{"formula": "BiSbS3", "case": "sheet", "xc": "DFT (PBEsol)", "electron affinity [eV]": 5.12}
{"formula": "Ru2 Ta1 Ti1", "sg": "P4/mmm", "xc": "DFT (PBEsol)", "mean Fermi velocity [10⁵ m/s]": 3.297}
{"formula": "Pb6SSe5", "sg": "C2/m", "case": "at 2 GPa", "xc": "DFT (PBE)", "volume [Å³/atom]": 28.5}
{"formula": "B2NP", "sg": "R3m", "case": "+2.4% uniaxial strain along [0001]", "xc": "LAK", "calculated band gap [eV]": 0.48}
{"formula": "Ag1 Cu5 Eu1", "sg": "Pnma", "xc": "PBE+U", "formation energy [eV/atom]": -0.07}
{"formula": "Cr1 Ir2 O6", "sg": "P42/mnm", "xc": "DFT (r2SCAN)", "net magnetic moment [μB/atom]": 0.19}
{"formula": "Co3NiCu3Ag", "sg": "P-6m2", "xc": "PET-OMat-S (machine-learned potential)", "formation energy [eV/atom]": 0.22}
{"formula": "Hf1 N6 Nb2 Ti2 Zr1", "sg": "P3m1", "case": "+1.2% biaxial strain in the (0001) plane", "xc": "DFT (PBEsol)", "lattice constant a [Å]": 3.127, "lattice constant c [Å]": 30.03, "density [g/cm³]": 8.298, "mean distance to the nearest neighbour [Å]": 2.178, "shortest distance from Ti to its first shell of neighbours [Å]": 2.118, "longest distance from Ti to its first shell of neighbours [Å]": 2.194}
{"formula": "Co1 Mn1 O5 Sr2", "sg": "P4/mmm", "xc": "BLYP", "net magnetic moment [μB/atom]": 0.61}
{"formula": "boron monophosphide", "case": "ultrathin sheet", "xc": "MACE-MPA-0+D3(BJ) (machine-learned potential)", "lowest optical phonon at the zone centre (negative if imaginary) [cm⁻¹]": 303.7}
{"formula": "ordered Ta0.5Nb0.5Sb", "sg": "Pc", "xc": "PET-OMAD-S (machine-learned potential)", "remark": "without LO-TO splitting", "highest zone-center phonon frequency [cm-1]": 255}
{"formula": "C2 La1 Zn3", "sg": "P6/mmm", "xc": "PET-OMat-S (machine-learned potential)", "bulk modulus [GPa]": 109}
{"formula": "WMo7N8", "sg": "Cm", "case": "-3% biaxial strain in the (010) plane", "xc": "SevenNet-0 (machine-learned potential)", "energy relative to the unstrained cell [meV/atom]": 26.91, "mean in-plane stress, positive in tension [GPa]": -13.63}
{"formula": "CuAuRe2O8", "sg": "I-4", "xc": "DFT (r2SCAN)", "volume [Å³/atom]": 13.2}
{"formula": "gamma-trisilicon tetranitride", "sg": "Fd-3m", "xc": "DFT (PBEsol)", "static dielectric constant": 12.4, "measured": "Si3N4 (amorphous): static permittivity = 7.5"}
{"formula": "Zr4NbN5", "sg": "R-3m", "xc": "DFT (r2SCAN)", "density [g/cm³]": 7.439, "mean distance to the nearest neighbour [Å]": 2.268, "lattice constant a [Å]": 3.220, "lattice constant c [Å]": 39.36, "mean distance from the Nb site to its 6 nearest neighbours [Å]": 2.242}